Calculated properties

intermetallic TiNbWAl₅ (P4/mmm, tetragonal); DFT-r2SCAN; cell length a: 3.919 Å; c: 8.226 Å
C15 ZrCo₂, point defect Hf_Zr, 1 in every 8 substituted; DFT-r2SCAN; cell length a: 6.835 Å; mean distance between the dopant and its 16 nearest neighbours: 2.857 Å; relative variation of the volume per atom: -0.228 %
intermetallic ZrMn₆AlSn₅ (P6̄m2, hexagonal), point defect In_Sn (site 3 of 4), 1 in every 15 substituted; DFT-PBEsol; cell length a: 5.263 Å; c: 8.753 Å; mean distance between the dopant and its 15 nearest neighbours: 3.059 Å; relative variation of the volume per atom: 0.098 %
zirconium titanium carbide ZrTi₇C₄ (Pm, monoclinic); DFT-r2SCAN; cell length a: 5.209 Å; cell parameter along the b axis: 6.228 Å; c: 5.388 Å
Al4Zr2C5 (C2/m), Mo substituting for Zr, 1 in 6; DFT-r2SCAN; cell length a: 5.752 Å; cell parameter along the b axis: 3.321 Å; c: 13.77 Å; mean distance between the dopant and its 6 nearest neighbours: 2.312 Å; relative variation of the volume per atom: -1.487 %
K2LiNiF6 (Fm-3m), Sr substituting for K, 1 in 6; DFT-PBEsol; cell length a: 7.877 Å; mean distance between the dopant and its 12 nearest neighbours: 2.696 Å; relative variation of the volume per atom: 0.115 %
molybdenum boride Mo₃B₂ (P4/mbm, tetragonal), point defect Nb_Mo (12-fold site), 1 in every 18 substituted; DFT-r2SCAN; cell length a: 6.025 Å; c: 3.149 Å; mean distance between the dopant and its 12 nearest neighbours: 2.642 Å; relative variation of the volume per atom: 0.627 %
AgAuP₂O₄ (Pm, monoclinic); r2SCAN+D3(BJ); cell length a: 5.289 Å; cell parameter along the b axis: 2.732 Å; c: 16.39 Å; density: 6.044 g/cm^3; mean distance to the closest neighbouring atom: 1.699 Å; lattice angle β of the conventional cell: 91.76 deg
intermetallic PdAuSn₄ (P4/mmm, tetragonal), point defect Sb_Sn, 1 in every 16 substituted; DFT-r2SCAN; cell length a: 4.666 Å; c: 6.631 Å; mean distance between the dopant and its 10 nearest neighbours: 3.148 Å; relative variation of the volume per atom: 0.328 %
Sr₂Zn₂GeSn (P6̄m2, hexagonal); DFT-r2SCAN; cell length a: 4.480 Å; c: 9.117 Å
A15 Mo₃Al (Pm3̄n, cubic), point defect Co_Mo, 16.7% Co substitution; DFT-r2SCAN; cell length a: 4.897 Å; mean distance between the dopant and its 14 nearest neighbours: 2.842 Å; relative variation of the volume per atom: -2.969 %
GaAl7P8 (P3m1); DFT-r2SCAN; cell length a: 3.864 Å; c: 25.41 Å